Simulation summary

| formula | case | functional | remark | relative enthalpy ΔH at 298 K (isolated reactants taken as zero) [kJ mol⁻¹] |
|---|---|---|---|---|
| product complex of the gas-phase ligand exchange Rh(hfac)(CO)2 + Zn(C2H5)2 → Rh(C2H5)(CO)2 + Zn(C2H5)(hfac) | singlet; hfac: hexafluoroacetylacetonate | r2SCAN-D4//ωB97X-D3(BJ) | not checked against measurements | -87.7 |
| the product complex of the gas-phase ligand exchange HfF4 + SiCl(CH3)3 → HfClF3 + SiF(CH3)3 | singlet | PW6B95-D3(BJ)//ωB97X-D3(BJ) | not checked against measurements | -80.3 |
| intermediate in the gas-phase ligand-exchange reaction VCl₄ + AlI₃ → VCl₃I + AlClI₂ | doublet, with both the old and the new bonds, off the path | PW6B95-D3(BJ)//ωB97X-D3(BJ) | not checked against measurements | -51.2 |
| intermediate in the gas-phase ligand-exchange reaction TiHCl₃ + BH₃ → TiH₂Cl₂ + BH₂Cl | on the singlet surface, new bonds made with the old ones still present | r2SCAN-D4//ωB97X-D3(BJ) | not checked against measurements | -92.9 |
| the reactant complex of the gas-phase ligand exchange NbI5 + Al(CH3)2Cl → NbClI4 + Al(CH3)2I | singlet | PW6B95-D3(BJ)//ωB97X-D3(BJ) | not checked against measurements | -43.4 |
| gas-phase WH(O)₂Cl···AlH₃ adduct formed prior to ligand exchange to WH₂(O)₂ and AlH₂Cl | spin multiplicity 1 | r2SCAN-D4//ωB97X-D3(BJ) | not checked against measurements | -122.6 |
| product complex of the gas-phase protolysis W((CH3)3CN)2(N(CH3)2)2 + CH3OH → W((CH3)3CN)2(N(CH3)2)(CH3O) + HN(CH3)2 | spin multiplicity 1 | r2SCAN-D4//ωB97X-D3(BJ) | not checked against measurements | -73.6 |
| the reactant complex of the gas-phase ligand exchange Ta(CH3)2I3 + Al(CH3)3 → Ta(CH3)3I2 + Al(CH3)2I | singlet | PBE0-D3(BJ)//ωB97X-D3(BJ) | not checked against measurements | -33.5 |
| initial complex formed between NbClF₄ and HCl in the gas phase before protolytic cleavage to NbCl₂F₃ and HF | spin multiplicity 1 | ωB97M-V//ωB97X-D3(BJ) | not checked against measurements | -23.3 |
| reactant complex of the gas-phase reaction Hf(MeCp)2(CH3)2 + SiF(OH)(OSiH3)2 → Hf(OSiF(OSiH3)2)(MeCp)2(CH3) + CH4 | singlet; second reactant: a molecular model of a silanol beside a fluoride; surface modeled: silica | PBE0-D3(BJ)//ωB97X-D3(BJ) | not checked against measurements | -31.4 |
| the reactant complex of the gas-phase ligand exchange RhCl3 + Si(CH3)3(N(CH3)2) → Rh(N(CH3)2)Cl2 + SiCl(CH3)3 | singlet | PW6B95-D3(BJ)//ωB97X-D3(BJ) | not checked against measurements; a ground state's spin is unsure | -176.5 |
| the product complex of the gas-phase ligand exchange YCl3 + Al(N(CH3)2)3 → Y(N(CH3)2)Cl2 + Al(N(CH3)2)2Cl | singlet | r2SCAN-D4//ωB97X-D3(BJ) | not checked against measurements | -224.6 |